Crystal, Space group, Method, Result
rhombohedral MgCu9In2, "R-3m, No. 166", r²SCAN, per-atom electron population of the occupied Cu(3d) states 9.8; band center ε_3d − E_F of occupied Cu states -3.09 eV; per-atom electron population of the occupied In(5s) states 1.3; band center ε_5s − E_F of occupied In states -5.70 eV; per-atom electron population of the occupied In(5p) states 2.5; band center ε_5p − E_F of occupied In states -3.93 eV
tetragonal AuGeSb2, "I-42d, No. 122", r2SCAN+rVV10, per-atom electron population of the occupied Sb(5s) states 1.7; band center ε_5s − E_F of occupied Sb states -9.44 eV; per-atom electron population of the occupied Sb(5p) states 3.3; band center ε_5p − E_F of occupied Sb states -3.15 eV